Calculated properties

formula & case & theory & remark & shortest bond length Cu-Cu [Å] & longest bond length Cu-Cu [Å] & bond length Cu-B (to the adsorbate) [Å] \\
\hline
bare Cu(111) & surface Cu atom (bonded to 9 Cu, and to B of the adsorbate; 0.1 Å above the adsorbate-free surface's top heavy atom; one of 3 alike) beside reacted BBr3 (split into BBr2 (on Cu) and Br (on Cu)), coverage 1.14 per nm² & r2SCAN+rVV10 & other products may be lower & 2.48 & 2.57 & 2.16 \\